Calculations on wurtzite-derived Mg$_{2}$PN$_{3}$ with r2SCAN meta-GGA yield a formation energy from the elements of -1.13 eV/atom.

With HSE06 hybrid DFT, we obtain for half-Heusler ScNiSb (F-43m) (carriers: electrons) a minimum vertical separation between the two lowest conduction bands near the CBM (HSE06, up to 5 eV) of 1.78 eV.

Calculations on Cu$_{2}$ZnSiTe$_{2}$S$_{2}$ (C2) with derived from a search for surface states (r2SCAN) (remark: a learned potential puts a cut that couldn't be used 0.09 J/m² lower) yield a surface-to-bulk band gap ratio (semilocal DFT) of 40 %.

With r2SCAN meta-GGA, we obtain for a (10-11)-oriented surface of lanthanum molybdenum sulfide (R-3) a WF of 3.80 eV.